We ran rigid-ion Morse (force field) on B1 BaO (+1.5% shear strain between [001] and [110]) and found that its energy relative to the unstrained cell is 0.250 meV/atom and its shear stress is 0.257 GPa.